Computed values

At the MACE-MPA-0 (machine-learned potential) level, monoclinic Ti5Pd3Si8 (Pm) shows an enthalpy of formation of -0.54 eV/atom.
At the PET-OMat-S+D3(BJ) (machine-learned potential) level, monoclinic HfZr2GeSi2N8 (Pm) shows an enthalpy of formation of -1.09 eV/atom.
According to vdW-DF, InAlO3 (Imma) has an enthalpy of formation of -2.34 eV/atom.
According to SCAN, monoclinic In4AlGaPAs5 (Cm) (remark: doubtful: it includes the strain energy of another functional's geometry) has an enthalpy of formation of -0.37 eV/atom.
According to PET-MAD-S 1.6 (machine-learned potential), a 2D sheet of rhombohedral GeSb2Se2Te2 (R3m) (1 layer) (remark: doubtful: it includes the strain energy of another functional's geometry) has an enthalpy of formation of -0.11 eV/atom.
At the PBE level, α-NaS (P-62m) shows an enthalpy of formation of -0.84 eV/atom. Measurements on NaS (P-62m) find a formation enthalpy of -397 kJ/mol for Na2S2, or -1.029 eV/atom (298 K).
According to PBE, monoclinic Ta4Nb2CN2 (C2) has an enthalpy of formation of -0.83 eV/atom.
At the vdW-DF2 level, rhombohedral Ti3Cr2N5 (R-3m) (remark: not the ground state; doubtful: it includes the strain energy of another functional's geometry) shows an enthalpy of formation of -1.42 eV/atom.